When a freestanding nanosheet of polar Pmn2_1-phase HfO2 with (011) faces and 5 cation layers (indexed on a 3.4 × 5.1 × 3.8 Å cell, 1×2 cell, with 1 × (O²⁻ added on the positive face and O²⁻ taken off on the negative face) per 87 Å² cell) is calculated with r2SCAN+rVV10 (remark: not checked against measurements; it may have no barrier to the lower form; only metastable), the film-center polar displacement along the bulk polar direction divided by the bulk polar displacement is 85 %, the magnitude of the in-plane cation off-centering relative to the anions at the slab center is 0.165 Å and the polar cation shift u⊥ w.r.t. anions (film center, toward the + face) is 0.210 Å.